Task: estimate the DFT-PBEsol result for InMoHf$_2$ (space group P4/mmm).
Answer: elastic modulus C$_{13}$ 104.8 GPa, elastic modulus C$_{33}$ 156.5 GPa, elastic modulus C$_{44}$ 70.00 GPa, Poisson's ratio (Hill) 0.307, longitudinal wave speed c$_L$ in a polycrystal 4.193 km/s and S-wave velocity of the polycrystalline material 2.211 km/s

Q: What does DFT-HSE06 give for ZrTi$_2$Sr$_3$O$_9$ (space group P$\bar{3}$m1)?
A: The elastic modulus C$_{13}$ is 112.4 GPa, the elastic modulus C$_{33}$ is 310.6 GPa, the elastic modulus C$_{44}$ is 118.1 GPa, the Poisson's ratio (Hill) is 0.246, the longitudinal wave speed c$_L$ in a polycrystal is 7.944 km/s and the S-wave velocity of the polycrystalline material is 4.613 km/s.

Q: What does DFT-PBEsol give for AuRu (space group P$\bar{3}$m1)?
A: The elastic modulus C$_{13}$ is 138.6 GPa, the elastic modulus C$_{33}$ is 298.0 GPa, the elastic modulus C$_{44}$ is 32.66 GPa, the intraband plasma frequency ω$_p$ (isotropic average) is 6.065 eV, the ab-plane unscreened plasma frequency is 6.849 eV and the unscreened plasma frequency along c is 4.067 eV.

Q: What does DFT-PBEsol give for tetragonal SnP?
A: The elastic modulus C$_{13}$ is 32.08 GPa, the elastic modulus C$_{33}$ is 75.76 GPa, the elastic modulus C$_{44}$ is 25.86 GPa, the Poisson's ratio (Hill) is 0.252, the longitudinal wave speed c$_L$ in a polycrystal is 4.596 km/s and the S-wave velocity of the polycrystalline material is 2.645 km/s.

Task: estimate the DFT-r2SCAN result for InCuPd$_2$ (space group P4/mmm).
Answer: elastic modulus C$_{13}$ 129.5 GPa, elastic modulus C$_{33}$ 200.4 GPa, elastic modulus C$_{44}$ 79.52 GPa, Poisson's ratio (Hill) 0.329, longitudinal wave speed c$_L$ in a polycrystal 4.667 km/s and S-wave velocity of the polycrystalline material 2.358 km/s

Q: What does DFT-PBEsol give for LuMgNO (space group P4/mmm)?
A: The elastic modulus C$_{13}$ is 88.12 GPa, the elastic modulus C$_{33}$ is 373.4 GPa, the elastic modulus C$_{44}$ is 132.2 GPa, the Poisson's ratio (Hill) is 0.190, the longitudinal wave speed c$_L$ in a polycrystal is 6.491 km/s and the S-wave velocity of the polycrystalline material is 4.016 km/s.

Task: estimate the DFT-PBEsol result for CuZr$_2$Hf (space group P4/mmm).
Answer: elastic modulus C$_{13}$ 96.81 GPa, elastic modulus C$_{33}$ 154.2 GPa, elastic modulus C$_{44}$ 66.14 GPa, intraband plasma frequency ω$_p$ (isotropic average) 3.638 eV, ab-plane unscreened plasma frequency 3.847 eV and ρλ perpendicular to the c-axis 13.74 10⁻¹⁶ Ω m²

Q: What does DFT-PBEsol give for Tl$_2$ZnSiSe$_4$ (space group I$\bar{4}$2m)?
A: The elastic modulus C$_{13}$ is 18.61 GPa, the elastic modulus C$_{33}$ is 88.54 GPa, the elastic modulus C$_{44}$ is 12.77 GPa, the Poisson's ratio (Hill) is 0.304, the longitudinal wave speed c$_L$ in a polycrystal is 2.786 km/s and the S-wave velocity of the polycrystalline material is 1.478 km/s.

Q: What does DFT-PBEsol give for GaNiLa$_2$ (space group R3m)?
A: The elastic modulus C$_{13}$ is 20.84 GPa, the elastic modulus C$_{33}$ is 27.30 GPa, the elastic modulus C$_{44}$ is 33.13 GPa, the intraband plasma frequency ω$_p$ (isotropic average) is 3.565 eV, the ab-plane unscreened plasma frequency is 3.518 eV and the unscreened plasma frequency along c is 3.656 eV.

Q: What does DFT-HSE06 give for SnMg$_2$Se$_4$ (space group I$\bar{4}$2m)?
A: The elastic modulus C$_{13}$ is 23.59 GPa, the elastic modulus C$_{33}$ is 36.62 GPa, the elastic modulus C$_{44}$ is 20.63 GPa, the Poisson's ratio (Hill) is 0.291, the longitudinal wave speed c$_L$ in a polycrystal is 3.284 km/s and the S-wave velocity of the polycrystalline material is 1.783 km/s.

Q: What does DFT-PBEsol give for CuAgLi (space group P3m1)?
A: The elastic modulus C$_{13}$ is 36.21 GPa, the elastic modulus C$_{33}$ is 130.8 GPa, the elastic modulus C$_{44}$ is 20.83 GPa, the intraband plasma frequency ω$_p$ (isotropic average) is 7.606 eV, the ab-plane unscreened plasma frequency is 8.470 eV and the unscreened plasma frequency along c is 5.483 eV.

Task: estimate the DFT-PBEsol result for Cd$_3$Be$_2$Se$_5$ (space group R3m).
Answer: elastic modulus C$_{13}$ 41.62 GPa, elastic modulus C$_{33}$ 126.2 GPa, elastic modulus C$_{44}$ 16.42 GPa, Poisson's ratio (Hill) 0.344, longitudinal wave speed c$_L$ in a polycrystal 3.970 km/s and S-wave velocity of the polycrystalline material 1.934 km/s

Q: What does DFT-HSE06 give for ZnAgAuPt (space group P4mm)?
A: The elastic modulus C$_{13}$ is 121.3 GPa, the elastic modulus C$_{33}$ is 162.8 GPa, the elastic modulus C$_{44}$ is 55.57 GPa, the Poisson's ratio (Hill) is 0.355, the longitudinal wave speed c$_L$ in a polycrystal is 3.660 km/s and the S-wave velocity of the polycrystalline material is 1.733 km/s.

Q: What does DFT-PBEsol give for ZrBaLi$_2$O$_4$ (space group I$\bar{4}$2m)?
A: The elastic modulus C$_{13}$ is 40.44 GPa, the elastic modulus C$_{33}$ is 109.0 GPa, the elastic modulus C$_{44}$ is 17.78 GPa, the Poisson's ratio (Hill) is 0.330, the longitudinal wave speed c$_L$ in a polycrystal is 4.912 km/s and the S-wave velocity of the polycrystalline material is 2.473 km/s.

Task: estimate the DFT-HSE06 result for AlGaLa (space group P$\bar{6}$m2).
Answer: elastic modulus C$_{13}$ 33.30 GPa, elastic modulus C$_{33}$ 98.91 GPa, elastic modulus C$_{44}$ 57.79 GPa, Poisson's ratio (Hill) 0.177, longitudinal wave speed c$_L$ in a polycrystal 5.200 km/s and S-wave velocity of the polycrystalline material 3.256 km/s

Task: estimate the DFT-PBEsol result for WSrS$_4$ (space group I4$_1$/a).
Answer: elastic modulus C$_{13}$ 28.71 GPa, elastic modulus C$_{33}$ 48.71 GPa, elastic modulus C$_{44}$ 13.00 GPa, Poisson's ratio (Hill) 0.361, longitudinal wave speed c$_L$ in a polycrystal 3.490 km/s and S-wave velocity of the polycrystalline material 1.629 km/s